Ge3LaV (P63/mmc); r2SCAN+rVV10; largest atomic magnetic moment: 1.53 Bohr magnetons; μ_0M_s: 0.00 T; spin polarization ratio at the Fermi energy (absolute value): 0.00 %; energy advantage of parallel spin alignment over the best alternative arrangement: -129 meV per magnetic atom
C6N6O3 (P212121); r2SCAN+rVV10; E_form: -0.17 eV per atom
Li2O6Ti3 (Fddd); GGA-PBEsol; density: 4.18 g/cm³; ΔE vs. competing phases: 26 meV atom⁻¹; N(EF): 0.42 per eV per atom
Cu3GeSe4(211) surface (I-42m); r2SCAN+rVV10; surface energy γ: 0.69 J/m²